Calculated properties

Formula	Symmetry	System	Theory	Remark	Result
InHBr	C2/m, monoclinic	(001) surface plane, 17.9 Å film	PET-OMAD-S (machine-learned potential)	-	E_surf 0.1 J/m^2
WAl12	Im-3, cubic	substitutional Cd on the W site, 1 in 4	r2SCAN meta-GGA	doubtful	substitution energy E_sub 2.3 eV
SrBi2HfS4O2	P1	-	r2SCAN meta-GGA	-	volume per atom 24 Å^3/atom
Cd2ZnSeTe2	Cmc21	(010) surface, 3.8 Å film	WC	-	electron affinity χ 3.5 eV